We ran PET-OMAD-S+D3(BJ) (machine-learned potential) on Li1 S3 Sb1 (R3c) and found that its Hill shear modulus is 29.00 GPa, its Young's modulus (Voigt–Reuss–Hill average) is 73.69 GPa, its elastic stiffness coefficient c11 is 82.68 GPa, its elastic stiffness coefficient c12 is 25.23 GPa, its elastic stiffness coefficient c13 is 42.92 GPa and its elastic stiffness coefficient c33 is 105.4 GPa. We ran EAM (force field) on intermetallic FePtPd2Ni4 (Pmm2) and found that its Hill shear modulus is 50.97 GPa and its Young's modulus (Voigt–Reuss–Hill average) is 138.9 GPa. We ran DFT (PBEsol) on As1 B1 In2 P2 (Imm2) and found that its Hill shear modulus is 44.68 GPa, its Young's modulus (Voigt–Reuss–Hill average) is 113.1 GPa, its Poisson's ratio (Hill) is 0.266, its Vickers hardness predicted by an empirical model is 6.746 GPa and its v_L (polycrystal) is 5.276 km s⁻¹. When Se1 Te2 Zn3 (I4/mmm) is calculated with PET-OMAD-S (machine-learned potential), the Hill shear modulus is 27.86 GPa, the Young's modulus (Voigt–Reuss–Hill average) is 73.64 GPa, the elastic stiffness coefficient c11 is 100.3 GPa, the elastic stiffness coefficient c12 is 66.68 GPa, the elastic stiffness coefficient c13 is 43.31 GPa and the elastic stiffness coefficient c33 is 112.4 GPa. When Be2TiGeO6 (R3) is calculated with MACE-MPA-0 (machine-learned potential), the Hill shear modulus is 36.50 GPa, the Young's modulus (Voigt–Reuss–Hill average) is 93.93 GPa, the elastic stiffness coefficient c11 is 343.6 GPa, the elastic stiffness coefficient c12 is 112.0 GPa, the elastic stiffness coefficient c13 is 2.60 GPa and the elastic stiffness coefficient c33 is 46.35 GPa. We ran PET-OMat-S (machine-learned potential) on CoNi2AgAl4 (P4/mmm) and found that its Hill shear modulus is 51.91 GPa, its Young's modulus (Voigt–Reuss–Hill average) is 138.8 GPa, its elastic stiffness coefficient c11 is 245.3 GPa, its elastic stiffness coefficient c12 is 56.29 GPa, its elastic stiffness coefficient c13 is 130.5 GPa and its elastic stiffness coefficient c33 is 152.9 GPa. We ran PET-OMAD-S (machine-learned potential) on C8 Hf3 Si5 (P-4) and found that its Hill shear modulus is 65.11 GPa, its Young's modulus (Voigt–Reuss–Hill average) is 174.6 GPa, its elastic stiffness coefficient c11 is 267.8 GPa, its elastic stiffness coefficient c12 is 138.1 GPa, its elastic stiffness coefficient c13 is 152.3 GPa and its elastic stiffness coefficient c33 is 225.5 GPa. We ran PET-OMat-S (machine-learned potential) on AgGaAl (R-3m) and found that its Hill shear modulus is 9.61 GPa, its Young's modulus (Voigt–Reuss–Hill average) is 27.36 GPa, its elastic stiffness coefficient c11 is 79.32 GPa, its elastic stiffness coefficient c12 is 53.34 GPa, its elastic stiffness coefficient c13 is 47.09 GPa and its elastic stiffness coefficient c33 is 80.18 GPa. When Li2Mg (Cmcm) (on the lattice of Li2In) is calculated with PET-OMat-S (machine-learned potential), the Hill shear modulus is 8.69 GPa, the Young's modulus (Voigt–Reuss–Hill average) is 23.50 GPa, the Poisson's ratio (Hill) is 0.352, the v_L (polycrystal) is 5.802 km s⁻¹, the polycrystalline transverse sound velocity is 2.774 km s⁻¹ and the Debye temperature Θ_D from the average sound velocity is 349.8 K. We ran MACE-MPA-0 (machine-learned potential) on Cd1 Ge2 Mg1 O6 (R3) and found that its Hill shear modulus is 72.84 GPa, its Young's modulus (Voigt–Reuss–Hill average) is 189.3 GPa, its elastic stiffness coefficient c11 is 315.0 GPa, its elastic stiffness coefficient c12 is 135.0 GPa, its elastic stiffness coefficient c13 is 76.93 GPa and its elastic stiffness coefficient c33 is 237.9 GPa. When Ba2SnTiO6 (barium tin titanium oxide) (Fm-3m) (P = 3 GPa) is calculated with PBEsol+SOC, the Hill shear modulus is 109.0 GPa, the Young's modulus (Voigt–Reuss–Hill average) is 271.9 GPa, the elastic stiffness coefficient c11 is 321.6 GPa, the elastic stiffness coefficient c12 is 108.7 GPa and the elastic stiffness coefficient c44 is 110.7 GPa. When Al1 As2 Ga2 Sb1 (P3m1) is calculated with PET-MAD-S 1.6 (machine-learned potential), the Hill shear modulus is 34.77 GPa, the Young's modulus (Voigt–Reuss–Hill average) is 86.96 GPa, the elastic stiffness coefficient c11 is 107.8 GPa, the elastic stiffness coefficient c12 is 33.91 GPa, the elastic stiffness coefficient c13 is 29.03 GPa and the elastic stiffness coefficient c33 is 123.5 GPa. We ran GFN1-xTB (tight binding) on wurtzite indium phosphide (P6_3mc) and found that its Hill shear modulus is 25.39 GPa, its Young's modulus (Voigt–Reuss–Hill average) is 67.71 GPa, its elastic stiffness coefficient c11 is 103.2 GPa, its elastic stiffness coefficient c12 is 52.20 GPa, its elastic stiffness coefficient c13 is 43.24 GPa and its elastic stiffness coefficient c33 is 126.8 GPa. Experimentally, InP (F-43m) has a shear modulus of 33 GPa and a Young's modulus of 89 GPa. When Zn2SnGeO6 (R3) is calculated with SevenNet-0 (machine-learned potential), the Hill shear modulus is 74.88 GPa, the Young's modulus (Voigt–Reuss–Hill average) is 197.7 GPa, the elastic stiffness coefficient c11 is 312.9 GPa, the elastic stiffness coefficient c12 is 153.6 GPa, the elastic stiffness coefficient c13 is 118.6 GPa and the elastic stiffness coefficient c33 is 257.6 GPa. When Ti2GeO6 (C222) is calculated with rigid-ion Morse (force field), the Hill shear modulus is 18.57 GPa and the Young's modulus (Voigt–Reuss–Hill average) is 52.40 GPa. We ran vdW-DF-C09 on H2NiO2 (P-3m1) and found that its Hill shear modulus is 49.69 GPa, its Young's modulus (Voigt–Reuss–Hill average) is 125.2 GPa, its elastic stiffness coefficient c11 is 189.9 GPa, its elastic stiffness coefficient c12 is 84.46 GPa, its elastic stiffness coefficient c13 is 45.81 GPa and its elastic stiffness coefficient c33 is 102.7 GPa. We ran BLYP on CsPbI3 (cesium lead triiodide) (Pm-3m) and found that its Hill shear modulus is 5.51 GPa, its Young's modulus (Voigt–Reuss–Hill average) is 14.34 GPa, its elastic stiffness coefficient c11 is 26.51 GPa, its elastic stiffness coefficient c12 is 4.84 GPa and its elastic stiffness coefficient c44 is 3.38 GPa. When HgMn3Te4 (mercury manganese telluride) (P-3m1) is calculated with PET-OMat-S (machine-learned potential), the Hill shear modulus is 7.98 GPa, the Young's modulus (Voigt–Reuss–Hill average) is 20.14 GPa, the elastic stiffness coefficient c11 is 39.73 GPa, the elastic stiffness coefficient c12 is 10.05 GPa, the elastic stiffness coefficient c13 is 7.18 GPa and the elastic stiffness coefficient c33 is 14.36 GPa. We ran MACE-MPA-0+D3(BJ) (machine-learned potential) on Ge4 In2 O11 (P-1) and found that its Hill shear modulus is 23.46 GPa, its Young's modulus (Voigt–Reuss–Hill average) is 59.39 GPa and its Poisson's ratio (Hill) is 0.266. We ran PET-OMat-S (machine-learned potential) on Ta2VN3 (tantalum vanadium nitride) (P-6) and found that its Hill shear modulus is 148.3 GPa, its Young's modulus (Voigt–Reuss–Hill average) is 378.4 GPa, its elastic stiffness coefficient c11 is 461.4 GPa, its elastic stiffness coefficient c12 is 214.1 GPa, its elastic stiffness coefficient c13 is 149.7 GPa and its elastic stiffness coefficient c33 is 585.5 GPa. When Ru2CoPdSi8 (P2/m) is calculated with PET-OMat-S (machine-learned potential), the Hill shear modulus is 38.16 GPa, the Young's modulus (Voigt–Reuss–Hill average) is 105.7 GPa, the Poisson's ratio (Hill) is 0.385, the v_L (polycrystal) is 6.088 km s⁻¹, the polycrystalline transverse sound velocity is 2.635 km s⁻¹ and the Debye temperature Θ_D from the average sound velocity is 360.1 K. When α-lead(II) oxide (P4/nmm) is calculated with rev-vdW-DF2, the Hill shear modulus is 11.54 GPa, the Young's modulus (Voigt–Reuss–Hill average) is 30.43 GPa and the Poisson's ratio (Hill) is 0.318. We ran PET-OMat-S (machine-learned potential) on TaMo5N6 (tantalum molybdenum nitride) (P-6m2) and found that its Hill shear modulus is 148.4 GPa, its Young's modulus (Voigt–Reuss–Hill average) is 389.8 GPa, its elastic stiffness coefficient c11 is 553.6 GPa, its elastic stiffness coefficient c12 is 202.6 GPa, its elastic stiffness coefficient c13 is 252.1 GPa and its elastic stiffness coefficient c33 is 622.3 GPa. When zincblende SiGe (F-43m) is calculated with PET-OMat-S (machine-learned potential), the Hill shear modulus is 53.24 GPa, the Young's modulus (Voigt–Reuss–Hill average) is 128.3 GPa and the energy difference ΔE with respect to the Cm phase is 7.59 meV per atom. When 2H-tungsten ditelluride (P6_3/mmc) is calculated with r²SCAN+rVV10, the Hill shear modulus is 32.30 GPa, the Young's modulus (Voigt–Reuss–Hill average) is 76.34 GPa, the elastic stiffness coefficient c11 is 138.0 GPa, the elastic stiffness coefficient c12 is 27.45 GPa and the elastic stiffness coefficient c13 is 11.04 GPa. In the lab, WTe2 (Pmn21) shows a Young's modulus of 149.1 GPa (monolayer). We ran DFT (PBE) on Ga2 N1 P1 (P-4m2) and found that its Hill shear modulus is 65.14 GPa, its Young's modulus (Voigt–Reuss–Hill average) is 163.0 GPa, its elastic stiffness coefficient c11 is 213.4 GPa, its elastic stiffness coefficient c12 is 43.10 GPa and its elastic stiffness coefficient c13 is 80.59 GPa. When intermetallic MnFeCo (P3m1) is calculated with MACE-MPA-0 (machine-learned potential), the Hill shear modulus is 80.25 GPa, the Young's modulus (Voigt–Reuss–Hill average) is 198.1 GPa, the elastic stiffness coefficient c11 is 250.5 GPa, the elastic stiffness coefficient c12 is 59.62 GPa, the elastic stiffness coefficient c13 is 42.63 GPa and the elastic stiffness coefficient c33 is 332.6 GPa. When hexagonal-diamond germanium is calculated with DFT (PBE) (remark: doubtful), the Hill shear modulus is 42.80 GPa, the Young's modulus (Voigt–Reuss–Hill average) is 103.4 GPa, the elastic stiffness coefficient c11 is 118.6 GPa, the elastic stiffness coefficient c12 is 29.99 GPa, the elastic stiffness coefficient c13 is 23.60 GPa and the elastic stiffness coefficient c33 is 140.1 GPa. In experiments on Ge (Fd-3m), the shear modulus is 52 GPa (300 K) and the Young's modulus is 128 GPa. We ran MACE-MPA-0 (machine-learned potential) on Al2 Ge1 O7 Si1 (Cm) and found that its Hill shear modulus is 79.02 GPa and its Young's modulus (Voigt–Reuss–Hill average) is 203.7 GPa. When Al3 As1 P2 (Cm) is calculated with GFN1-xTB (tight binding), the Hill shear modulus is 34.66 GPa, the Young's modulus (Voigt–Reuss–Hill average) is 89.04 GPa, the Poisson's ratio (Hill) is 0.284, the Vickers hardness predicted by an empirical model is 5.234 GPa, the v_L (polycrystal) is 6.397 km s⁻¹ and the polycrystalline transverse sound velocity is 3.511 km s⁻¹. When ilmenite-type MgSnO3 (R-3) is calculated with DFT-LDA, the Hill shear modulus is 83.64 GPa, the Young's modulus (Voigt–Reuss–Hill average) is 214.4 GPa, the elastic stiffness coefficient c11 is 307.7 GPa, the elastic stiffness coefficient c12 is 133.8 GPa and the elastic stiffness coefficient c13 is 91.74 GPa. When Al3 As1 Ga2 P4 (R3m) is calculated with MACE-MPA-0 (machine-learned potential), the Hill shear modulus is 41.63 GPa, the Young's modulus (Voigt–Reuss–Hill average) is 107.9 GPa, the elastic stiffness coefficient c11 is 153.0 GPa, the elastic stiffness coefficient c12 is 61.87 GPa, the elastic stiffness coefficient c13 is 49.90 GPa and the elastic stiffness coefficient c33 is 162.0 GPa.